transition-state theory on optB88-vdW//r2SCAN+rVV10 run on amorphous SiO2 with 4.1 OH per nm², reaction O-H* + MoCl5 → O-MoCl4* + HCl at a full inhibitor layer of butanoic acid (bound by nPrCOOH + OH* → C4H7O2* + H2O; 3.4 per nm²), 1.45 nm² cell, gas at 10 Pa (remark: not checked against measurements; an unconfirmed saddle; one patch of a glass that a learned potential made; the slab has a lower form; with estimated vibrations) finished: log10[k(400 °C)/s⁻¹] for the adsorbed precursor state reacting = -7.6
transition-state theory on optB88-vdW//r2SCAN+rVV10 run on clean Ru(0001), reaction [C6H15O3Si]* + Hf(MeCp)2Me(OMe) → Me* + [C6H15O3Si]Hf(MeCp)2(OMe)* (Hf(MeCp)2Me(OMe) = methoxo(methyl)bis(methylcyclopentadienyl)hafnium) at a full inhibitor layer of trimethoxy(propyl)silane (bound by Si(nPr)(OMe)3 → SiC6H15O3* + ½ H2; 1.9 per nm²), 1.57 nm² cell, gas at 10 Pa (remark: not checked against measurements; with estimated vibrations) finished: log10[k(250 °C)/s⁻¹] for the adsorbed precursor state reacting = -8.8
transition-state theory on rev-vdW-DF2//r2SCAN+rVV10 run on amorphous Si3N4 surface with 4.3 NH2 nm⁻² and 4.3 NH nm⁻², reaction N-H* + Ru(tmm)(CO)3 → N-Ru(CO)3(tmm·H)* (Ru(tmm)(CO)3 = tricarbonyl(trimethylenemethane)ruthenium) at a full inhibitor layer of benzotriazole (bound by benzotriazole + NH2* → C6H4N3* + NH3; 3.4 per nm²), less one molecule per cell,, 1.16 nm² cell, gas at 10 Pa (remark: not checked against measurements; from a constrained structure, not a true saddle; its edge-sharing tetrahedra may be unusually reactive; one patch of a glass that a learned potential made; the slab has a lower form; the true top may be higher; with estimated vibrations) finished: log10[k(250 °C)/s⁻¹] for the adsorbed precursor state reacting = -0.4
transition-state theory on rev-vdW-DF2//r2SCAN+rVV10 run on a-HfO2 with an OH site density of 6.7 sites/nm², reaction O-H* + Hf(OtBu)4 → O-Hf(OtBu)3* + tBuOH (Hf(OtBu)4 = tetrakis(tert-butoxo)hafnium) at a full inhibitor layer of butylphosphonic acid (bound by BuPO3H2 + OH* → PC4H10O3* + H2O; 3.3 per nm²), 1.19 nm² cell, gas at 10 Pa (remark: not checked against measurements; crowded by its periodic images; from a constrained structure, not a true saddle; one patch of a glass that a learned potential made; other bonds change too; with estimated vibrations) finished: log10[k(250 °C)/s⁻¹] for the adsorbed precursor state reacting = -61.1
transition-state theory on optB88-vdW//r2SCAN+rVV10 run on a-Al2O3 with an OH site density of 7.2 sites/nm², reaction C3H7Cl2OSi* + H2 → C3H8Cl2OSi + H* at a full inhibitor layer of trichloro(propyl)silane (bound by Si(nPr)Cl3 + H* → SiC3H7Cl2* + HCl; 2.7 per nm²), 1.11 nm² cell, gas at 10 Pa (remark: r2SCAN+rVV10 missed its lab check on layers' densities and losses; one patch of a glass that a learned potential made; the slab has a lower form; with estimated vibrations) finished: log10[k(250 °C)/s⁻¹] for the adsorbed precursor state reacting = -12.0